DFT results

Q: What does B3LYP give for tetragonal ZnInGaTe4 (zinc indium gallium telluride) in I-4 (remark: doubtful: it includes the strain energy of another functional's geometry)?
A: The energy of mixing from ZnIn2Te4 and ZnGa2Te4 in the I-4 structure is 3.820 meV/atom.